Simulation summary

- (11-20) Au2InSn surface [R3m], 5.9 Å film: DFT (LDA) (remark: doubtful: it includes the strain energy of another functional's geometry) specific surface energy 0.92 J/m2
- CsLiCuAgBr4 [C2]: DFT-HSE06 E_form -1.20 eV atom⁻¹
- (101) V4Ru4Ir5 surface [I4/m], 10.5 Å film: rev-vdW-DF2 vacuum work function 4.88 eV
- (100) MgZr2In surface [I4/mmm], 8.7 Å film: DFT-PBEsol N(E) within ~0.2 eV of EF 1.066 states/eV per atom